Simulation summary

ωB97M-V//r2SCAN+rVV10 run on H-covered Si(001)-2×1, reaction SiHCl3(g) + H* → SiHCl2* + HCl(g) (exchange with a surface group; the two bonds swap partners) at a surface Si atom, 2.36 nm² cell (remark: not checked against measurements) finished: E_ads before reaction (negative = bound) = -0.38 eV, energy of reaction between isolated reactants and isolated products = 0.55 eV, E(adsorbed products) − E(separated reactants), before desorption = 0.36 eV, ΔE_des of the gaseous product = 0.19 eV
ωB97M-V//r2SCAN+rVV10 run on hydroxylated α-cristobalite SiO2(101) with 4.9 single silanols per nm², etch step (*NH)3SiF + CH3F(g) → (*NH)2SiF2 + *NH(CH3) (CH3F breaking the Si-N back bond; NH in place of three of the site's O neighbours), 1.63 nm^2 surface supercell (remark: not checked against measurements) finished: E_ads before reaction (negative = bound) = -0.38 eV, energy change from the separated reactants to the product = -0.57 eV